Simulation summary

- WRu5Al4 in P4/mmm: SevenNet-l3i5 (machine-learned potential) average volume per atom 14.0 Å3/atom
- monoclinic ordered BaPdTe₀.₅Se₀.₅ in #12: GAM average volume per atom 29.9 Å3/atom
- Ti6MoWGe4 in C2/m: GGA-PBEsol (remark: without LO-TO splitting) highest Γ-point phonon frequency 331 cm-1
- tetragonal MgYNS in #123: r2SCANh theoretical direct gap E_g,dir 2.005 eV
- monoclinic CsVTe₂ (cesium vanadium telluride) in #15: LDA density of electronic states g(E) within roughly 0.4 eV on either side of the Fermi level 0.876 states/eV per atom, DOS spin polarization near E_F 28.36 %, largest local magnetic moment (spin contribution) 1.421 μB
- cubic PtGe₂ (platinum germanide) in #225: TPSS (remark: doubtful) density of electronic states g(E) within roughly 0.4 eV on either side of the Fermi level 0.409 states/eV per atom
- tetragonal SrRuO₃ (strontium ruthenium oxide) in #140: PET-OMat-S (machine-learned potential) (remark: without LO-TO splitting) highest Γ-point phonon frequency 627 cm-1
- InSn in P4/mmm: optB88-vdW average volume per atom 29.3 Å3/atom